Formula, Symmetry, Case, Method, Remark, Result
SrPtAl2, R-3m, "(10-10) surface, 9.9 Å film", HSE, -, vacuum work function 3.1 eV
monoclinic Pd7Cu3, "C2/m, no. 12", "neutral O in an interstitial position, 30-atom cell", HSE, -, density of electronic states g(E) within roughly 0.4 eV on either side of the Fermi level 0.597 states/eV per atom
monoclinic Mg2ZrO4, "C2/m, no. 12", "neutral missing Mg atom, 42-atom cell, from the pure elements", WC, doubtful: it includes the strain energy of another functional's geometry, E_form 8.7 eV
tetragonal SrAgO2, "P4/mmm, no. 123", "neutral missing Sr atom, 32-atom cell, from the pure elements", HSE, doubtful: it includes the strain energy of another functional's geometry, E_form 7.3 eV